{"formula": "Mg2ZnCd3Se4Te2", "sg": "Cm", "xc": "r²SCAN", "hole mass (harmonic mean over directions) [m_e]": 0.367, "energy of mixing from MgZn2Se2Te and MgCd2Se2Te in the Cmc21 structure [meV/atom]": -1.140}
{"formula": "NbMoSi₂C₄", "sg": "P3m1, no. 156", "case": "substitutional phosphorus on the silicon site (site 1 of 2), 1 in 8", "xc": "r²SCAN", "density of states within about 0.4 eV of the Fermi level [states/eV per atom]": 0.429}
{"formula": "Nb2Fe", "sg": "I4/mcm", "case": "(100) surface, 9.0 Å film", "xc": "HSE", "work function [eV]": 3.35}
{"formula": "6H-barium ruthenate", "case": "substitutional manganese on the ruthenium site (site 2 of 2), 1 in 6", "xc": "r2SCAN+rVV10", "remark": "doubtful: the run may have ended in a false, metastable or unconverged electronic or spin state", "spin polarisation near the Fermi level [%]": -31.55, "net spin moment of the cell [μB]": 1.021}
{"formula": "BaPt3As", "sg": "C2/c", "case": "Pd substituting for Pt (9-fold site), 1 in 18", "xc": "BEEF-vdW", "density of states within about 0.4 eV of the Fermi level [states/eV per atom]": 0.469}
{"formula": "Ta₂CN", "sg": "P6̄m2, no. 187", "case": "neutral nitrogen self-interstitial, 32-atom cell", "xc": "HSE", "density of states within about 0.4 eV of the Fermi level [states/eV per atom]": 0.237}
{"formula": "Hg₂Zn₃Se₄Te", "sg": "R3m, no. 160", "case": "(010) surface plane, 8.4 Å film", "xc": "HSE", "ionization potential [eV]": 5.95}
{"formula": "Hf₃Ge₂", "sg": "P4/mbm, no. 127", "case": "substitutional iron on the germanium site, 1 in 12", "xc": "GGA-PBEsol", "density of states within about 0.4 eV of the Fermi level [states/eV per atom]": 0.708}